Calculated properties

beta-Si3N4, defect pair of Mg on the Si site and a N vacancy defect (Mg_Si–Vac_N), N site in a shell of 3 Si, mean radius 1.73 Å, charge states 0 and -1 with net moments of 1 μB and 0 μB respectively
functional: r2SCAN meta-GGA
remark: one charge is never the lowest (negative U)
mass-weighted displacement ΔQ between the charge states (0/-1): 2.76 amu^½ Å
largest displacement of an atom between the charge states (0/-1): 0.34 Å

monoclinic HfO2 (P21/c), Hf vacancy defect (Vac_Hf), total magnetic moment 0 μB for q = 0 and 1 μB for q = -1
functional: HSE06 hybrid DFT
mass-weighted displacement ΔQ between the charge states (0/-1): 5.47 amu^½ Å
largest displacement of an atom between the charge states (0/-1): 0.79 Å

wurtzite GaN (P63mc), vacancy of Ga next to a vacancy of N, net spin 1 μB at charge +1 and 0 μB at charge 0
functional: DD-r2SCAN
mass-weighted displacement ΔQ between the charge states (+1/0): 1.75 amu^½ Å
largest displacement of an atom between the charge states (+1/0): 0.11 Å

alpha-quartz SiO2 (P3221), Cr on the Si site (Cr_Si), total spin moment of 3 μB in the -1 charge state and 4 μB in the -2 charge state, with a metastable structure in the -2 charge state
functional: r2SCAN meta-GGA
remark: one charge would lose its carrier to a band
mass-weighted displacement ΔQ between the charge states (-1/-2): 3.48 amu^½ Å
largest displacement of an atom between the charge states (-1/-2): 0.37 Å

4H-SiC (P63mc), Nb on Si's site, on the quasi-cubic site of Si, net spin 0 μB at charge +1 and 1 μB at charge 0
functional: r2SCAN meta-GGA
mass-weighted displacement ΔQ between the charge states (+1/0): 1.09 amu^½ Å
largest displacement of an atom between the charge states (+1/0): 0.09 Å

InGaZnO4 (P2/m), Rh on the Ga site (Rh_Ga), cation-ordered structure, total magnetic moment 1 μB for q = +1 and 2 μB for q = 0
functional: DD-r2SCAN
mass-weighted displacement ΔQ between the charge states (+1/0): 2.78 amu^½ Å
largest displacement of an atom between the charge states (+1/0): 0.27 Å

Si, defect pair of a substitutional B impurity and a vacancy (B_Si–Vac_Si), total magnetic moment 1 μB for q = 0 and 2 μB for q = -1
functional: DD-r2SCAN
remark: the spin is unsure
mass-weighted displacement ΔQ between the charge states (0/-1): 3.09 amu^½ Å
largest displacement of an atom between the charge states (0/-1): 0.25 Å

Ge, substitutional Ag impurity (Ag_Ge), total magnetic moment 1 μB for q = -2 and 0 μB for q = -3
functional: HISS
mass-weighted displacement ΔQ between the charge states (-2/-3): 2.47 amu^½ Å
largest displacement of an atom between the charge states (-2/-3): 0.09 Å

CuAu-I ordered InGaAs₂ (P-4m2, #115), technetium substitutional on gallium, spin state with total moment 1 μB for defect charge +1 and 0 μB for defect charge 0
functional: HISS
mass-weighted displacement ΔQ between the charge states (+1/0): 1.23 amu^½ Å
largest displacement of an atom between the charge states (+1/0): 0.03 Å

C (Fd-3m), Sb on C's site, net spin 0 μB at charge +1 and 1 μB at charge 0
functional: r2SCAN meta-GGA
remark: one charge would lose its carrier to a band; depends on the cell's size
mass-weighted displacement ΔQ between the charge states (+1/0): 0.60 amu^½ Å
largest displacement of an atom between the charge states (+1/0): 0.05 Å

AlN, Sn on the Al site (Sn_Al), total magnetic moment 0 μB for q = +1 and 1 μB for q = 0
functional: r2SCAN meta-GGA
remark: one charge is never the lowest (negative U)
mass-weighted displacement ΔQ between the charge states (+1/0): 2.29 amu^½ Å
largest displacement of an atom between the charge states (+1/0): 0.18 Å

near-interface oxygen vacancy at SiO2/4H-SiC(1-100), z = 4.6 Å into a-SiO2 (z = 0 at interface 2), bonding neighbors: 2 Si
functional: HSE06 hybrid DFT
remark: one site in one model; not converged with the cell's size; this method missed its lab check; includes rebonding
mass-weighted displacement ΔQ between the charge states (+2/+1): 8.4 amu^½ Å

corundum (Al2O3), Cr on the Al site (Cr_Al), total magnetic moment 3 μB for q = 0 and 4 μB for q = -1
functional: DD-r2SCAN
mass-weighted displacement ΔQ between the charge states (0/-1): 1.68 amu^½ Å
largest displacement of an atom between the charge states (0/-1): 0.16 Å